Calculated properties

DFT (r2SCAN) predicts that the (210) surface of orthorhombic TaNb6Al in Pmm2, orthorhombic has a work function Φ of 4.1 eV.
G0W0 from r2SCAN predicts that rhombohedral Sn2Te3 in R-3m, rhombohedral has a G0W0 band narrowing at the Fermi level (r2SCAN starting point) of 0.00 %, a r2SCAN+G0W0 occupied QP bandwidth of 8.02 eV and a Fermi-level renormalisation factor Z from single-shot GW on r²SCAN of 0.71.
phonons alone in PBEsol, with the spins held in order, at 300 K predicts that orthorhombic VFe9Co2Si4 in Cmmm, orthorhombic has an intrinsic (phonon-limited) resistivity ρ at 300 K of 27.53 μΩ cm and an electron mean free path due to electron-phonon scattering at 300 K of 16.5 nm.
r2SCAN+rVV10 predicts that orthorhombic Ba2SrPbTe4 in Pmma, orthorhombic has a formation energy from the elements of -1.7 eV per atom.